DFT results

Measurements on unstrained BaZrO3 (cubic, Pm-3m) find a density of 6.26 g/cm³ (theoretical (X-ray) density). DFT-PBEsol predicts that cubic BZO (under biaxial strain of -1% in the (110) plane) has a crystallographic density Dx of 6.323 g/cc, a mean NN distance of 2.253 angstrom, a smallest first-neighbour distance of zirconium of 2.074 angstrom, a distance from Zr to its farthest first-shell neighbor of 2.092 angstrom and an εzz (z normal to the (110) plane) of 0.694 %.
DFT-r2SCAN gives a nanosheet of MoWTe4 a conduction-band effective mass of 0.39 m_e.
PET-MAD-S 1.6 (machine-learned potential) gives Hg2PBr (R3m, rhombohedral) a second-order elastic constant C44 of 6.53 GPa, a Poisson's ratio (Voigt–Reuss–Hill average) of 0.344, a longitudinal wave velocity of the polycrystalline aggregate of 2.587 km/s, a transverse elastic wave velocity in the polycrystal of 1.260 km/s and a θD from elastic constants of 136.0 K.
MACE-MPA-0 (machine-learned potential) predicts that V2BiGdO8 (I-4m2, tetragonal) (remark: without LO-TO splitting) has a highest-frequency Γ mode without LO–TO splitting of 858 cm^-1.